Calculated properties

Be4HgSe4Te in Imm2, orthorhombic
functional: PET-OMAD-S (machine-learned potential)
enthalpy of formation: -0.55 eV atom⁻¹

tetradymite Bi2STe2
functional: MACE-MPA-0 (machine-learned potential)
remark: doubtful: it includes the strain energy of another functional's geometry
enthalpy of formation: -0.32 eV atom⁻¹